K$_{2}$PdPoSe(011) surface [Imm2, orthorhombic] / r2SCAN+rVV10 (remark: may be polar) / surface energy per unit area: 0.33 J/m²
lead metatantalate (PbTa$_{2}$O$_{6}$) [Pm, monoclinic], (10$\bar{2}$) surface plane / r²SCAN / surface energy per unit area: 0.98 J/m²
B$_{3}$O$_{2}$F$_{5}$(001) surface [P2$_{1}$, monoclinic], alternative termination / r²SCAN / surface energy per unit area: 0.07 J/m²
Sn2Ge3Te5 [R3m], (10-14) surface / r2SCAN+rVV10 / surface energy per unit area: 0.43 J/m²
In$_{2}$HfO$_{5}$(100) surface [Pnma, orthorhombic] / r²SCAN / surface energy per unit area: 1.09 J/m²
Sn$_{6}$As$_{7}$P(010) surface [C2, monoclinic] / r2SCAN+rVV10 / surface energy per unit area: 0.64 J/m²
aluminium niobate (AlNbO$_{4}$) [I4$_{1}$md, tetragonal], (100) surface plane / r²SCAN / surface energy per unit area: 0.82 J/m²
Pb$_{2}$FeOsO$_{6}$(101) surface [I4mm, tetragonal] / r²SCAN / surface energy per unit area: 0.84 J/m²
CuFe$_{4}$AlS$_{8}$(103) surface [P$\bar{4}$, tetragonal] / r²SCAN / surface energy per unit area: 0.59 J/m²
NaPd$_{3}$H$_{4}$(110) surface [Pbam, orthorhombic] / r²SCAN / surface energy per unit area: 0.66 J/m²
Ga$_{4}$BiSb$_{3}$(010) surface [Pmn2$_{1}$, orthorhombic] / r²SCAN / surface energy per unit area: 0.41 J/m²
HfZrO(100) surface [P2$_{1}$/c, monoclinic] / r²SCAN / surface energy per unit area: 1.86 J/m²
Tb$_{4}$Ga$_{2}$O$_{9}$(010) surface [P2$_{1}$/c, monoclinic] / r²SCAN / surface energy per unit area: 1.50 J/m²
Sc$_{2}$Ni$_{2}$GeTe(102) surface [I$\bar{4}$2d, tetragonal], nonmagnetic calculation / r²SCAN / surface energy per unit area: 1.54 J/m²
cubic SrVO$_{3}$(211) surface / r²SCAN / surface energy per unit area: 1.02 J/m²
scandium niobate (ScNbO$_{4}$) [I$\bar{4}$m2, tetragonal], (112) surface plane / r²SCAN / surface energy per unit area: 1.03 J/m²